Simulation summary

| crystal | symmetry | method | spectral width of the hyperbolic regime [eV] | mean imaginary dielectric constant ε₂ due to interband transitions at wavelengths of 800 to 2500 nm |
|---|---|---|---|---|
| Au2Ca8In | C2/m | DFT (r2SCAN) | 0.00 | 40 |
| AlLaPd2Zn | P4/nmm | DFT (r2SCAN) | 0.00 | 39 |
| AsInPt5 | P4/mmm | DFT (r2SCAN) | 0.00 | 37 |
| CuLaZn3 | Cmcm | DFT (r2SCAN) | 0.00 | 54 |
| C2Sc3Zn | P6_3/mmc | DFT (r2SCAN) | 0.23 | 20 |
| Pd3PtSr4 | Pmm2 | DFT (r2SCAN) | 0.00 | 26 |
| IrZn2 | P4/mmm | DFT (r2SCAN) | 0.00 | 19 |
| CaS4Zr2 | Cmcm | DFT (r2SCAN) | 0.52 | 9.6 |
| Pd3Sc3Zn2 | P6_3/mcm | DFT (r2SCAN) | 0.00 | 50 |
| ReBe2 | P63/mmc | DFT (r2SCAN) | 0.00 | 38 |
| Al7Ni5Y | Imm2 | DFT (r2SCAN) | 0.00 | 51 |
| Al5IrLaPt | Imm2 | DFT (r2SCAN) | 0.00 | 32 |